We ran DFT-r2SCAN on an OsSeS(2 1 1) slab (P2_13) and found that its surface energy is 1.60 J/m2.